Calculated properties

W(110) (clean surface), surface W atom (bonded to 10 W, and to Cl and Ti of the adsorbate; level with the adsorbate-free surface's top heavy atom; one of 4 alike) beside intact adsorbed TiCl4, coverage = 0.88/nm2
functional: r2SCAN+rVV10
remark: at best metastable, as a reacted form is lower
minimum bond distance r_min(W–W): 2.70 Å
largest bonded W–W distance: 3.27 Å
d(W–Cl_ads): 2.53 Å
d(W–Ti_ads): 2.70 Å